Simulation summary

[HSE06 hybrid DFT] monoclinic strontium orthogermanate (Sr2GeO4) in #14, Si substitutional on Ge (Si(Ge)), 1-in-4 replacement: unit-cell parameter a = 5.821 Å, lattice parameter b = 7.188 Å, unit cell dimension c = 11.09 Å, avg. dopant–NN distance (4 neighbors) = 1.641 Å, relative change in volume per atom = -1.476 %
[r2SCAN meta-GGA] tetragonal Al7Ag in #123: unit-cell parameter a = 4.010 Å, unit cell dimension c = 8.042 Å